gaseous AlMe(NH2)2 / PBE0-D3(BJ) / magnitude of the dipole moment 0.46 D / HOMO eigenvalue -6.83 eV / calculated HOMO-LUMO energy gap 6.35 eV / zero-point energy (ZPE) 227.6 kJ/mol / entropy at 298 K and standard pressure 339 J/(mol K) / ω of the strongest IR band (harmonic) 366 1/cm